Simulation summary

- reaction Rh(EtCp)(cod)* → Rh(EtCp)* + cod* on Rh(211) precovered with 11.2 H per nm², 1.78 nm² cell, cod: 1,5-cyclooctadiene: rev-vdW-DF2 (remark: this method missed its lab check on clean surfaces' barriers; an adsorbate's ring lies on the surface, and has nearly left its metal; the barrier may be too high, as the path starts above the reactants' lowest state; a lower path, on which other bonds change too, may exist; DFT didn't follow the whole path) E_a from the adsorbed reactant 1.51 eV
- *H2O → *OH + *H on Mo(321) predosed with fluorine to 10.8 atoms nm⁻², in-plane cell area 1.11 nm²: rev-vdW-DF2 (remark: this method missed its lab check on clean surfaces' barriers; the barrier may be too high, as the path starts above the reactants' lowest state; the layer rearranges into a higher form than its reference, and a lower one may exist) E_a from the adsorbed reactant 0.74 eV, reverse E_a relative to isolated adsorbed products 1.58 eV, E_TS − E(gas-phase reactant) 0.31 eV
- the reaction Ru(tmm)(CO)3* → Ru(CO)3* + tmm* on Ru(10-15) precovered with 8.9 O per nm², 1.69 nm² cell, tmm: trimethylenemethane: r2SCAN+rVV10//rev-vdW-DF2 (remark: the same calculation in rev-vdW-DF2 missed its lab check on clean surfaces' barriers; the layer rearranges into a higher form than its reference, and a lower one may exist; an adsorbed state may be short-lived; the layer has a lower arrangement that the search missed; the search may have missed a lower arrangement of the layer) E_a from the adsorbed reactant 1.18 eV